First-principles data

r²SCAN run on monoclinic CaYSc2Se4 (P2/m), Zr(Ca), substitution level 1/4 finished: substitution energy = 2.1 eV
HSE06 run on orthorhombic CuSiO3 (Pmma), Pt(Cu), substitution level 1/6 (remark: not the ground state; doubtful: it includes the strain energy of another functional's geometry) finished: substitution energy = 1.5 eV